Simulation summary

α-cristobalite SiO2(101) surface with 4.9 single silanol groups per nm², band of the rock of CH3 bonded to C (mixed with the rock of CH2 bonded to C and Ru; the higher in wavenumber of 2 such; one mode per cell) at the reacting site after the step O-H* + Ru(EtCp)(dmpd) → O-Ru(dmpd)* + EtCpH (dmpd = 2,4-dimethylpentadienyl), 1.6 nm² surface cell by rev-vdW-DF2 (remark: not checked against measurements; the product may have lower forms) -> absolute IR intensity A per cell (E-field perpendicular to the surface) 10 km/mol
c-In2O3, substitutional selenium on the oxygen site (Se(O)), M_tot = 0 μ_B at q = +4, M_tot = 1 μ_B at q = +3 by HISS (remark: it has rearranged away from the named sites; one charge is never the lowest (negative U); such values missed their lab check) -> E(q = +4, R_eq of q = +3) − E(q = +4, R_eq of q = +4) 2.42 eV, S_HR in charge state +4, from the geometry of charge state +3 66, ħΩ (charge +4, +4/+3 configuration coordinate) 35 meV, ħΩ (charge +3, +4/+3 configuration coordinate) 22 meV
bare Ir(111), band of the antisymmetric deformation of CH3 bonded to N (the higher in wavenumber of 2 such; 2 modes per cell) at the reacting site before the step NMe2* + H* → HNMe2 (earlier: HNMe2 dissociates at a bond to H), 1.0 nm² cell by rev-vdW-DF2 (remark: such values missed their lab check in r2SCAN+rVV10) -> intensity-weighted average harmonic wavenumber 1417 1/cm
hexagonal La2O3 in P-3m1, Ni on La's site, charge +1, spin 2, about Cs symmetry, nucleus: O with 5 La at 2.67 to 2.81 Å and 4 O at 2.96 to 3.03 Å, 3.34 Å from the atom with the most spin by HSE06 (remark: a lower, rearranged state exists) -> p-projected spin magnetization within the atom's PAW sphere 0.687 electrons
monoclinic HfO2, fluorine-niobium pair (F(i)–Nb(Hf)), charge -1, spin 1/2, about C1 symmetry, nucleus: O with 3 Hf at 2.16 to 2.28 Å and 1 Nb at 2.18 Å, 2.18 Å from the atom with the most spin by HSE06 -> oxygen-17 hyperfine interaction tensor eigenvalue closest to zero 4.43 MHz, intermediate-magnitude principal value of the ¹⁷O hyperfine tensor 5.25 MHz, largest-magnitude principal value of the ¹⁷O hyperfine tensor -7.57 MHz, core-polarization contribution to the ¹⁷O isotropic hyperfine coupling constant 2.02 MHz
bare monoclinic ZrO2(001), ordered monolayer of the sulfonic acid C4H10O3S (R-SO3H → RSO3* + H*, R = butyl, H* on a surface anion), 2.48 molecules per nm², 2 per cell by rev-vdW-DF2 (remark: this kind of calculation missed its lab check; such changes were mostly too negative; the surface may rebuild to a lower form; includes a rearrangement of the surface) -> work function shift ΔΦ on coating (vacuum-level step, excluding band bending) -1.01 eV
ZrN in Fm-3m, no. 225, vacancy-mediated palladium diffusion, occupying the N lattice site, associated with a missing N atom by RPBE on r2SCAN geometries (remark: the same calculation in r2SCAN missed its lab check) -> diffusion activation energy at constant vacancy concentration 3.09 eV
a-InGaZnO (In:Ga:Zn = 3:2:1), O atom (bonded to 2 In and 2 Zn; 2.94 Å from the defect) at interstitial H (charge -1; as H on metal; nearest metals Ga at 1.6 Å, In at 2.3 Å, Zn at 2.7 Å, In at 2.8 Å and In at 3.3 Å) by HSE06 on r2SCAN geometries (remark: such values missed their lab check; a learned potential made the glass; usually not the lowest form at this charge; the sign means little, as η is near 1) -> NQCC C_Q for ¹⁷O 3.10 MHz
gas-phase ligand exchange Ir(acac)3 + AlH3 → IrH(acac)2 + AlH2(acac), acac: acetylacetonate by ωB97M-V//ωB97X-D3(BJ) (remark: not checked against measurements; part of the path wasn't followed, so the barrier may be higher; a far lower saddle may exist) -> enthalpy of the singlet transition state relative to the separated reactants at 298 K -58.7 kJ/mol
otherwise H-terminated Si(110), reaction PH2* + H* → PH* + H2(g) (elimination from an adsorbed fragment; the group's H leaves with the other site's H) at two bonded surface atoms (Ge-PH2 and Ge-H), cell area 1.25 nm² by transition-state theory on RPBE//r2SCAN+rVV10 (remark: not checked against measurements) -> log_10 of the elementary rate constant k in s⁻¹ for passage over the barrier at T = 400 °C 0.3, log_10 of the elementary rate constant k in s⁻¹ for passage over the barrier at T = 600 °C 3.5, log_10 of the elementary rate constant k in s⁻¹ for passage over the barrier at T = 800 °C 5.5, log_10 of the elementary rate constant k in s⁻¹ for passage over the barrier at T = 1000 °C 6.9
three-coordinated Si bonded to one Ge, one O and one Si near the interface of HfO2/SiO2 on Si0.5Ge0.5(001) biaxially strained to Si, 0.4 Å into the Si0.5Ge0.5 from interface 4, the lower (001) face of Si0.5Ge0.5 against SiO2, total charge 0, reaction: Si• + HF → Si-F + H by HISS (remark: one path at one site in one model; not checked against measurements) -> ΔE_rxn (separated reactants → separated products) -0.41 eV
amorphous indium-gallium oxide (2:1 In:Ga), O atom (bonded to 2 In and 1 Ga; 3.10 Å from the defect) at an O vacancy (charge 0; the missing O was bonded to 1 In and 2 Ga; nearest metals In at 1.5 Å, Ga at 1.9 Å, In at 3.2 Å, Ga at 3.2 Å and Ga at 3.4 Å) by r2SCAN (remark: not checked against measurements; a learned potential made the glass; includes a lasting rearrangement of the glass; with the core hole its sign may differ) -> O 1s binding energy shift in the initial-state approximation, relative to the O mean in the pristine film 0.15 eV, O 1s binding energy shift in the initial-state approximation, relative to the same atom without the defect 0.02 eV
otherwise hydrogen-covered (11-20) face of 4H-SiC, reaction SiCl3CH3(g) → SiCl2CH3* + Cl* (dissociative adsorption; SiCl2CH3 goes to the C atom and Cl to the Si atom) at two bonded surface atoms (bare Si and bare C), cell area 1.07 nm² by r2SCAN+rVV10 (remark: this method missed its lab check on barriers) -> ΔE‡ relative to the adsorbed reactants 0.52 eV, ΔE‡ relative to separated reactants -0.14 eV, reverse activation energy 1.30 eV, overall kinetic barrier (largest E_later − E_earlier over all pairs of states) 0.52 eV
amorphous indium-zinc oxide (1:5 In:Zn), O atom (neighbours Zn at 1.88 Å (which has 4 O), Zn at 1.93 Å (4 O), In at 2.07 Å (5 O); 3.32 Å from the defect) at an O vacancy (charge 0; the missing O was bonded to 3 In; nearest metals In at 1.8 Å, In at 1.9 Å, In at 2.3 Å, Zn at 3.1 Å and Zn at 3.2 Å) by r2SCAN with half a core hole (remark: such values missed their lab check; a learned potential made the glass) -> change in oxygen K-edge X-ray absorption onset energy from that of the same atom without the defect -0.66 eV, ΔE_centroid (O K-edge XAS, relative to the same atom without the defect) 0.06 eV
single silicon atom adsorbed on a suspended InSe monolayer by r2SCAN+rVV10 + spin-orbit coupling (remark: such values missed their lab check) -> trap level E_t − E_v (2+/+) 0.21 eV, trap depth E_c − E_t (2+/+) 1.84 eV, absolute (+2/+1) transition level (vacuum level = 0) -6.03 eV
GeO2 on Ge(001), Ge atom (bonded to 4 Ge at 2.43 to 2.48 Å; 3.3 Å from the defect's centre; 5.0 Å into the Ge from the interface) at interstitial H (charge +1; 7.3 Å into the Ge from the interface) in a stack by r2SCAN ΔSCF on HSE06 geometries (remark: atoms' shifts narrowly missed their lab check; one small model of the interface) -> Ge 2p core-level binding-energy shift ΔE_B from the average peak position inside the pristine germanium 0.33 eV
amorphous gallium-zinc oxide (2:1 Ga:Zn), Zn atom (bonded to 4 O at 1.92 to 1.96 Å), defect-free, melt-quenched sample 5 by HSE06 on r2SCAN geometries (remark: such values missed their lab check; a learned potential made the glass) -> C_Q(⁶⁷Zn) -6.7 MHz
a-InGaZnO4, bare surface, band of the Ga-C stretch of CH3 bonded to Ga (one mode per cell) at the reacting site before the step AlMe2* → AlMe* + Me* (earlier: AlMe3 monomer dissociates at its bond to Me), 1.2 nm² surface cell by rev-vdW-DF2 (remark: not checked against measurements; one small patch, and a learned potential made the glass) -> absolute IR intensity A per cell (E-field perpendicular to the surface) 2.3 km/mol
reaction of PtF6 with HCl to form PtClF5 and HF in the gas phase by CCSD(T)//ωB97X-D3(BJ) (remark: the same calculation in ωB97M-V missed its lab check on activation energies; a large T1 diagnostic; strong spin-orbit coupling is left out; its basis overbinds saddles with such heavy atoms, so the barrier is probably too low) -> enthalpy of the activated complex at 298 K relative to the separated-reactant asymptote (triplet route, elementary step 2 of 2) -18.5 kJ/mol
reaction CH2CH* + O* → CH2C* + OH* on the Rh(100) surface by r2SCAN+rVV10//rev-vdW-DF2 (remark: the same calculation in rev-vdW-DF2 missed its lab check) -> activation energy relative to the separately adsorbed reactants 1.04 eV
gas-phase HCl activation by Mo(CH2CHCHCH2)2 through oxidative addition to yield MoH(CH2CHCHCH2)2Cl by ωB97X-D3(BJ) (remark: a species has a lower, rearranged form) -> reaction entropy ΔS_r (298 K, 1 bar) -166.7 J/(mol K), ΔZPE_rxn 19.3 kJ/mol
NbSi2 in P6222, no. 180, phosphorus interstitial defect (P(i)), energetically preferred site, P with 4 Si and 4 Nb neighbors, referenced to P2 gas by r2SCAN+rVV10 on rescaled r2SCAN geometries (remark: not checked against measurements) -> E_sol (no ZPE) 1.88 eV, impurity solution energy after r2SCAN zero-point correction 1.92 eV
a-InGaZnO (In:Ga:Zn = 1:4:1), O atom (bonded to 2 In and 1 Ga; 3.34 Å from the defect) at an O vacancy holding one H (charge +1; as H on metal; the missing O was bonded to 1 In and 2 Ga; nearest metals Ga at 1.8 Å, Ga at 1.9 Å, In at 2.4 Å, Ga at 3.2 Å and Ga at 3.5 Å) by HSE06 on r2SCAN geometries (remark: such values missed their lab check; a learned potential made the glass) -> NQCC C_Q for ¹⁷O 5.63 MHz
wurtzite ZnO doped with 25% Ca on the cation sites, (0001) thin film under -2% biaxial strain, one quasirandom Zn36Ca12O48 supercell, monodomain state by LDA (remark: not checked against measurements) -> C11 178 GPa, C12 121 GPa, C13 111 GPa, C33 180 GPa, C44 27 GPa
Zn-site-doped ZnO (P63mc, [As]/([As]+[Zn]) = 6.25%, N_As = 2.6×10²¹ cm⁻³), neutral dopant superlattice, lattice fixed at the undoped r2SCAN value, C_s site, without SOC by r2SCAN (remark: not checked against measurements) -> doping-induced shift of the lowest sublevel of the split valence band edge -0.105 eV, share of the valence-band-edge spectral weight in the lowest split level 12 %, change in energy with doping of the next-to-lowest level arising from valence band edge splitting -0.003 eV, spectral weight of the second-lowest sublevel of the split valence band edge 54 %
Ge(111), with one H on each top Ge atom, etch step (*Ge)3GeH + MeOH(g) → (*Ge)3Ge(OCH3) + H2(g) (MeOH replacing H), 1.25 nm² cell by HSE06-D3(BJ)//r2SCAN+rVV10 (remark: not checked against measurements) -> ΔE_ads prior to reaction (< 0 when bound) -0.21 eV, E_rxn (non-interacting products minus non-interacting reactants) -0.02 eV, reaction energy before product desorption (relative to isolated reactants) -0.10 eV, desorption energy of the gas-phase product 0.08 eV
the reaction Ti(C6H6)2(g) + Si2H6(g) → TiSi2(s) + C6H6(g) + 3 C2H2(g) + 3 H2(g) by r2SCAN+rVV10//rev-vdW-DF2 (remark: this method missed its lab check, putting depositions too far uphill) -> reaction energy (electronic) 5.52 eV, ΔG_rxn (200 °C, each gas at 1 bar) 1.88 eV, ΔG_rxn (300 °C, each gas at 1 bar) 1.19 eV, ΔG_rxn (400 °C, each gas at 1 bar) 0.50 eV
ordered Ga0.875Al0.125As in F-43m, no. 216, titanium interstitial defect (Ti(i)), ordered alloy by HSE06 (remark: a lower state may be missing; a further charge may be stable; this method missed its lab check) -> highest stable defect charge state 2 e, lowest stable charge state 0.00 e
F/W(110) at a coverage of 4.7 atoms/nm², recoil ejection of F from the surface, one trajectory with 5.452 eV imparted along the outward normal to F lying 0.12 Å below the uppermost atom and held to the surface by 3 F-W bonds, 0.85 nm² surface cell at 0 K by r2SCAN molecular dynamics -> F restoring force (t = 7.45 fs) 2.60 eV/Å, F restoring force (t = 16 fs) 2.40 eV/Å, F restoring force (t = 24.5 fs) 1.83 eV/Å, F restoring force (t = 36.88 fs) 0.93 eV/Å, F restoring force (t = 51.63 fs) 0.38 eV/Å, F restoring force (t = 64.92 fs) 0.35 eV/Å
Co in Fm-3m, no. 225, Ag impurity on the (111) surface, surface: vicinal (332) (unreconstructed), step: B (close-packed, triangular microfacet), terrace width: 11.3 Å, line density: 1 Ag/7.3 Å of step, site: substitutional Ag_Co (top layer, step foot) by PBEsol -> atomic magnetic moment of silver 0.0 μ_B
H diffusion along the (11-21)[1-100] symmetric tilt grain boundary in hcp Ru by PBEsol (remark: the same calculation in r2SCAN missed its lab check) -> segregation energy from the Ru lattice interior, most stable bulk site as reference (negative = stable segregation) 0.01 eV
corundum (Al2O3), substitutional osmium on the aluminum site (Os(Al)), charge +1, spin 1, about C1 symmetry, nucleus: O with 3 Al at 1.85 to 2.00 Å and 1 Os at 1.98 Å, 1.98 Å from the atom with the most spin by DD-PBE0 on HSE06 geometries (remark: not fully relaxed) -> isotropic hyperfine interaction with the oxygen-17 nucleus -2.54 MHz, electron–nuclear dipolar coupling constant T for ¹⁷O (A∥ = A_iso + 2T) -5.53 MHz, ¹⁷O quadrupole coupling constant -3.75 MHz, N↑ − N↓ in the atom's Voronoi cell 0.068 electrons